{"compound": "Zr6RuTe2", "space_group": "P-62m, No. 189", "method": "r²SCAN", "solar-weighted absorptance of a planar surface [%]": 42, "plasmonic quality factor −ε1/ε2 at 800 nm": 0.04, "reflectance at 800 nm [%]": 62, "luminous transmittance in daylight (10 nm film) [%]": 21}
{"compound": "MoSi2-type Zr2Cu", "method": "r²SCAN", "solar-weighted absorptance of a planar surface [%]": 39, "plasmonic quality factor −ε1/ε2 at 633 nm": 0.00, "reflectance at 633 nm [%]": 55, "luminous transmittance in daylight (10 nm film) [%]": 18, "polarization-dependent reflectance difference (633 nm) [points]": 14, "⟨ε2^inter⟩ (λ = 800–2500 nm)": 43.0}
{"compound": "Sc3TaC2", "space_group": "R-3m", "method": "r²SCAN", "solar-weighted absorptance of a planar surface [%]": 50, "plasmonic quality factor −ε1/ε2 at 633 nm": 0.00, "reflectance at 633 nm [%]": 48, "luminous transmittance in daylight (10 nm film) [%]": 36, "polarization-dependent reflectance difference (633 nm) [points]": 9, "ratio of the second-largest to the largest principal plasma energy": 1}
{"compound": "Ta2Si2C3P2", "space_group": "P-3m1, No. 164", "method": "r2SCAN+rVV10", "solar-weighted absorptance of a planar surface [%]": 57, "plasmonic quality factor −ε1/ε2 at 633 nm": 0.00, "reflectance at 633 nm [%]": 43}
{"compound": "LuCoC", "space_group": "P42/mmc, No. 131", "method": "r2SCAN+rVV10", "solar-weighted absorptance of a planar surface [%]": 52, "plasmonic quality factor −ε1/ε2 at 633 nm": 0.00, "reflectance at 633 nm [%]": 47}
{"compound": "HfTiCCl2", "space_group": "P-3m1, No. 164", "method": "r2SCAN+rVV10", "solar-weighted absorptance of a planar surface [%]": 53, "plasmonic quality factor −ε1/ε2 at 633 nm": 0.00, "reflectance at 633 nm [%]": 47, "polarization-dependent reflectance difference (633 nm) [points]": 14}
{"compound": "Sr2MgAl3", "space_group": "P63/mmc", "method": "r²SCAN", "solar-weighted absorptance of a planar surface [%]": 35, "plasmonic quality factor −ε1/ε2 at 300 nm": 0.60, "reflectance at 300 nm [%]": 54, "luminous transmittance in daylight (10 nm film) [%]": 27}
{"compound": "LiSrBi2Br", "space_group": "P4/nmm, No. 129", "method": "r2SCAN+rVV10", "solar-weighted absorptance of a planar surface [%]": 34, "plasmonic quality factor −ε1/ε2 at 633 nm": 5.43, "reflectance at 633 nm [%]": 70, "luminous transmittance in daylight (10 nm film) [%]": 80, "polarization-dependent reflectance difference (633 nm) [points]": 73}
{"compound": "PtSbTe", "space_group": "P213", "method": "r2SCAN+rVV10", "solar-weighted absorptance of a planar surface [%]": 47, "plasmonic quality factor −ε1/ε2 at 633 nm": 0.00, "reflectance at 633 nm [%]": 47, "luminous transmittance in daylight (10 nm film) [%]": 19, "polarization-dependent reflectance difference (633 nm) [points]": 0, "⟨ε2^inter⟩ (λ = 800–2500 nm)": 26.1}
{"compound": "CaPd5", "space_group": "P6/mmm, No. 191", "method": "r²SCAN", "solar-weighted absorptance of a planar surface [%]": 33, "plasmonic quality factor −ε1/ε2 at 800 nm": 0.69, "reflectance at 800 nm [%]": 72, "luminous transmittance in daylight (10 nm film) [%]": 27, "polarization-dependent reflectance difference (800 nm) [points]": 6, "ratio of the second-largest to the largest principal plasma energy": 0.81}
{"compound": "B2 CoGa", "space_group": "Pm-3m", "method": "r²SCAN", "solar-weighted absorptance of a planar surface [%]": 48, "plasmonic quality factor −ε1/ε2 at 555 nm": 0.00, "reflectance at 555 nm [%]": 47, "luminous transmittance in daylight (10 nm film) [%]": 30, "polarization-dependent reflectance difference (555 nm) [points]": 4, "ratio of the second-largest to the largest principal plasma energy": 1}
{"compound": "AuIn2", "space_group": "Fm-3m", "method": "r²SCAN", "solar-weighted absorptance of a planar surface [%]": 24, "plasmonic quality factor −ε1/ε2 at 633 nm": 0.08, "reflectance at 633 nm [%]": 63, "luminous transmittance in daylight (10 nm film) [%]": 11}
{"compound": "SrMgSn3", "space_group": "I4mm", "method": "r²SCAN", "solar-weighted absorptance of a planar surface [%]": 39, "plasmonic quality factor −ε1/ε2 at 300 nm": 0.94, "reflectance at 300 nm [%]": 66, "luminous transmittance in daylight (10 nm film) [%]": 20}
{"compound": "LiAl3", "space_group": "I4/mmm", "method": "r²SCAN", "solar-weighted absorptance of a planar surface [%]": 20, "plasmonic quality factor −ε1/ε2 at 250 nm": 3.32, "reflectance at 250 nm [%]": 83, "luminous transmittance in daylight (10 nm film) [%]": 8, "polarization-dependent reflectance difference (250 nm) [points]": 0}
{"compound": "PbTaS2", "space_group": "P63/mmc, No. 194", "method": "r2SCAN+rVV10", "solar-weighted absorptance of a planar surface [%]": 51, "plasmonic quality factor −ε1/ε2 at 633 nm": 0.00, "reflectance at 633 nm [%]": 37, "luminous transmittance in daylight (10 nm film) [%]": 45, "polarization-dependent reflectance difference (633 nm) [points]": 17, "ratio of the second-largest to the largest principal plasma energy": 1}
{"compound": "LiCaAl4", "space_group": "F-43m, No. 216", "method": "r²SCAN", "solar-weighted absorptance of a planar surface [%]": 30, "plasmonic quality factor −ε1/ε2 at 300 nm": 1.00, "reflectance at 300 nm [%]": 64, "luminous transmittance in daylight (10 nm film) [%]": 32, "polarization-dependent reflectance difference (300 nm) [points]": 0}
{"compound": "orthorhombic NiTa2Se5", "system": "wavelength: 633, thickness: 10", "method": "r2SCAN+rVV10", "solar-weighted absorptance of a planar surface [%]": 62, "visible light transmittance of a 10 nm thick film [%]": 38, "energy width of the hyperbolic regime [eV]": 0.25}
{"compound": "CaZn2Al2", "space_group": "I4/mmm, No. 139", "method": "r²SCAN", "solar-weighted absorptance of a planar surface [%]": 37, "plasmonic quality factor −ε1/ε2 at 555 nm": 0.00, "reflectance at 555 nm [%]": 56, "luminous transmittance in daylight (10 nm film) [%]": 18, "polarization-dependent reflectance difference (555 nm) [points]": 6, "ratio of the second-largest to the largest principal plasma energy": 1}
{"compound": "PdGaAl", "space_group": "F-43m", "method": "r²SCAN", "solar-weighted absorptance of a planar surface [%]": 19, "plasmonic quality factor −ε1/ε2 at 532 nm": 1.88, "reflectance at 532 nm [%]": 73, "luminous transmittance in daylight (10 nm film) [%]": 57}
{"compound": "ScRh3Si7", "space_group": "R-3c, No. 167", "method": "r²SCAN", "solar-weighted absorptance of a planar surface [%]": 50, "plasmonic quality factor −ε1/ε2 at 350 nm": 0.00, "reflectance at 350 nm [%]": 49, "luminous transmittance in daylight (10 nm film) [%]": 20, "polarization-dependent reflectance difference (350 nm) [points]": 5, "ratio of the second-largest to the largest principal plasma energy": 1}
{"compound": "Ni2SbTe2", "space_group": "P63/mmc, No. 194", "method": "r²SCAN", "solar-weighted absorptance of a planar surface [%]": 44, "plasmonic quality factor −ε1/ε2 at 350 nm": 0.30, "reflectance at 350 nm [%]": 49, "luminous transmittance in daylight (10 nm film) [%]": 22, "polarization-dependent reflectance difference (350 nm) [points]": 3, "ratio of the second-largest to the largest principal plasma energy": 1}
{"compound": "AcPt2", "space_group": "Fd-3m, No. 227", "method": "r²SCAN", "solar-weighted absorptance of a planar surface [%]": 43, "plasmonic quality factor −ε1/ε2 at 633 nm": 0.30, "reflectance at 633 nm [%]": 64, "luminous transmittance in daylight (10 nm film) [%]": 30}
{"compound": "TlNbS2", "space_group": "P-6m2, No. 187", "method": "r2SCAN+rVV10", "solar-weighted absorptance of a planar surface [%]": 60, "plasmonic quality factor −ε1/ε2 at 633 nm": 0.00, "reflectance at 633 nm [%]": 35}
{"compound": "ZrCu2Zn", "space_group": "Fm-3m, No. 225", "method": "r2SCAN+rVV10", "solar-weighted absorptance of a planar surface [%]": 48, "plasmonic quality factor −ε1/ε2 at 555 nm": 0.00, "reflectance at 555 nm [%]": 37, "luminous transmittance in daylight (10 nm film) [%]": 41, "polarization-dependent reflectance difference (555 nm) [points]": 0, "ratio of the second-largest to the largest principal plasma energy": 1}